{"formula": "monoclinic gallium sesquioxide", "case": "pair made of a missing O atom and a S-on-O substitution, on O bonded to 3 Ga at 1.91 Å on average and O bonded to 3 Ga at 1.91 Å on average, magnetization 0 μB per cell at charge +2 and 1 μB per cell at charge +1, not the lowest-energy form at charge +2", "xc": "DD-r2SCAN", "remark": "one charge is never the lowest (negative U); one vibration describes it poorly; from an extrapolated curve; such barriers missed their lab check, and real ones can be far lower", "classical electron capture barrier at charge +2 from the configuration coordinate diagram [eV]": 0.02, "Marcus barrier for electron capture in charge state +2 [eV]": 0.00}
{"formula": "bixbyite diindium trioxide", "sg": "Ia3̄, cubic", "case": "pair made of H in an interstitial position and a Mo-on-In substitution, In site type: 6 × O at mean 2.19 Å, spin polarization 1 μB at q = +3 and 2 μB at q = +2", "xc": "r2SCAN meta-GGA", "remark": "the pair isn't bound at some charges; the host also self-traps holes; from an extrapolated curve; such barriers missed their lab check, and real ones can be far lower", "hole capture barrier E_b (classical, CCD, initial charge state q = +2) [eV]": 0.08, "Marcus barrier height for hole trapping at the defect with charge +2 [eV]": 0.10}
{"formula": "monoclinic hafnium(IV) oxide", "case": "pair made of a W-on-Hf substitution and a Si-on-Hf substitution, spin magnetic moments of 2 and 1 μB in charge states 0 and -1, respectively, metastable in charge state -1", "xc": "DD-r2SCAN", "remark": "from an extrapolated curve; such barriers missed their lab check, and real ones can be far lower", "classical electron capture barrier at charge 0 from the configuration coordinate diagram [eV]": 0.00}
{"formula": "4H-carborundum", "sg": "P6₃mc, hexagonal", "case": "pair made of H in an interstitial position and a Ti-on-Si substitution, Si site with quasi-cubic stacking, spin magnetic moments of 1 μB in the 0 charge state and 0 μB in the -1 charge state, with the 0 state in a metastable atomic configuration", "xc": "r2SCAN meta-GGA", "remark": "one charge is never the lowest (negative U); such barriers missed their lab check, and real ones can be far lower", "classical electron capture barrier at charge 0 from the configuration coordinate diagram [eV]": 1.67, "Marcus barrier for electron capture in charge state 0 [eV]": 2.44, "Marcus barrier height for hole trapping at the defect with charge -1 [eV]": 0.01}
{"formula": "gallium mononitride (GaN)", "case": "pair made of a Mn-on-Ga substitution and a Ge-on-Ga substitution, spin magnetic moments of 3 and 4 μB in charge states +2 and +1, respectively", "xc": "HISS", "remark": "the pair isn't bound at some charges; such barriers missed their lab check, and real ones can be far lower", "hole capture barrier E_b (classical, CCD, initial charge state q = +1) [eV]": 0.01, "Marcus barrier height for hole trapping at the defect with charge +1 [eV]": 0.02}
{"formula": "rhombohedral LaAlO3", "sg": "R-3c", "case": "vacancy of La, net spin 4 μB at charge +1 and 3 μB at charge 0", "xc": "HISS", "remark": "the spin is unsure; a real capture probably passes through an excited state; from an extrapolated curve; such barriers missed their lab check, and real ones can be far lower", "hole capture barrier E_b (classical, CCD, initial charge state q = 0) [eV]": 0.07, "Marcus barrier height for hole trapping at the defect with charge 0 [eV]": 0.07}
{"formula": "gallium monoarsenide (GaAs)", "case": "Mo in an interstitial position, spin magnetic moments of 1 and 0 μB in charge states +1 and 0, respectively", "xc": "DD-r2SCAN", "remark": "such barriers missed their lab check, and real ones can be far lower", "classical electron capture barrier at charge +1 from the configuration coordinate diagram [eV]": 0.24, "Marcus barrier for electron capture in charge state +1 [eV]": 0.17, "Marcus barrier height for hole trapping at the defect with charge 0 [eV]": 0.69}
{"formula": "anatase titanium(IV) oxide", "case": "Bi-on-Ti substitution, spin magnetic moments of 1 and 0 μB in charge states 0 and -1, respectively", "xc": "HSE06 hybrid DFT", "remark": "one charge is never the lowest (negative U); such barriers missed their lab check, and real ones can be far lower", "classical electron capture barrier at charge 0 from the configuration coordinate diagram [eV]": 0.05, "Marcus barrier for electron capture in charge state 0 [eV]": 0.05}
{"formula": "sapphire (aluminum(III) oxide)", "case": "pair made of a missing O atom and a La-on-Al substitution, spin magnetic moments of 1 and 0 μB in charge states +3 and +2, respectively", "xc": "r2SCAN meta-GGA", "remark": "one charge would lose its carrier to a band; such barriers missed their lab check, and real ones can be far lower", "hole capture barrier E_b (classical, CCD, initial charge state q = +2) [eV]": 0.51}
{"formula": "HfZrO4", "sg": "Pc", "case": "La on Hf's site, net spin 2 μB at charge +1 and 1 μB at charge 0", "xc": "DD-r2SCAN", "remark": "the same atoms are lower as another defect; the host also self-traps holes; from an extrapolated curve; such barriers missed their lab check, and real ones can be far lower", "hole capture barrier E_b (classical, CCD, initial charge state q = 0) [eV]": 0.01, "Marcus barrier height for hole trapping at the defect with charge 0 [eV]": 0.02}
{"formula": "hexagonal lanthanum sesquioxide", "sg": "P3̄m1, trigonal", "case": "Ge-on-La substitution, spin magnetic moments of 0 and 1 μB in charge states +1 and 0, respectively", "xc": "r2SCAN meta-GGA", "remark": "one charge is never the lowest (negative U); from an extrapolated curve; such barriers missed their lab check, and real ones can be far lower", "classical electron capture barrier at charge +1 from the configuration coordinate diagram [eV]": 0.04, "Marcus barrier for electron capture in charge state +1 [eV]": 0.05}
{"formula": "hafnium(IV) silicate (HfSiO₄)", "sg": "I4₁/amd, tetragonal", "case": "Fe-on-Hf substitution, spin magnetic moments of 6 and 5 μB in charge states 0 and -1, respectively", "xc": "r2SCAN meta-GGA", "remark": "the spin is unsure; from an extrapolated curve; such barriers missed their lab check, and real ones can be far lower", "hole capture barrier E_b (classical, CCD, initial charge state q = -1) [eV]": 0.04, "Marcus barrier height for hole trapping at the defect with charge -1 [eV]": 0.04}
{"formula": "β-trisilicon tetranitride", "sg": "P6₃/m, hexagonal", "case": "Tc-on-Si substitution, spin magnetic moments of 1 and 0 μB in charge states -2 and -3, respectively, metastable in charge state -2", "xc": "r2SCAN meta-GGA", "remark": "one charge is never the lowest (negative U); such barriers missed their lab check, and real ones can be far lower", "classical electron capture barrier at charge -2 from the configuration coordinate diagram [eV]": 0.62, "Marcus barrier for electron capture in charge state -2 [eV]": 0.60, "Marcus barrier height for hole trapping at the defect with charge -3 [eV]": 1.49}
{"formula": "elemental silicon (Si)", "case": "pair made of substitutional Sn and substitutional N, spin magnetic moments of 1 and 0 μB in charge states 0 and -1, respectively", "xc": "HISS", "remark": "from an extrapolated curve; such barriers missed their lab check, and real ones can be far lower", "hole capture barrier E_b (classical, CCD, initial charge state q = -1) [eV]": 0.67}
{"formula": "indium gallium zinc oxide (InGaZnO₄)", "sg": "P2/m, monoclinic", "case": "pair made of a Li-on-Zn substitution and a F-on-O substitution, cation-ordered structure, O site coordinated by 3 In + 1 Zn, average distance 2.12 Å, total magnetic moment 1 μB for q = +1 and 0 μB for q = 0, metastable configuration for q = +1", "xc": "DD-r2SCAN", "remark": "such barriers missed their lab check, and real ones can be far lower", "classical electron capture barrier at charge +1 from the configuration coordinate diagram [eV]": 0.65}
{"formula": "aluminium nitride (AlN)", "case": "N interstitial, spin magnetic moments of 2 and 1 μB in charge states +1 and 0, respectively", "xc": "r2SCAN meta-GGA", "remark": "from an extrapolated curve; such barriers missed their lab check, and real ones can be far lower", "classical electron capture barrier at charge +1 from the configuration coordinate diagram [eV]": 1.26}
{"formula": "zinc-blende SiGe", "sg": "F-43m", "case": "vacancy of Ge next to interstitial H, an ordered alloy, net spin 0 μB at charge -1 and 1 μB at charge -2", "xc": "r2SCAN meta-GGA", "remark": "the same atoms are lower as another defect; the spin is unsure; such barriers missed their lab check, and real ones can be far lower", "classical electron capture barrier at charge -1 from the configuration coordinate diagram [eV]": 0.03, "Marcus barrier for electron capture in charge state -1 [eV]": 0.03, "Marcus barrier height for hole trapping at the defect with charge -2 [eV]": 0.75}
{"formula": "monoclinic zirconium(IV) oxide", "sg": "P2₁/c, monoclinic", "case": "Bi-on-Zr substitution, spin magnetic moments of 0 and 1 μB in charge states +1 and 0, respectively", "xc": "r2SCAN meta-GGA", "remark": "one charge is never the lowest (negative U); such barriers missed their lab check, and real ones can be far lower", "classical electron capture barrier at charge +1 from the configuration coordinate diagram [eV]": 0.78, "Marcus barrier for electron capture in charge state +1 [eV]": 0.87}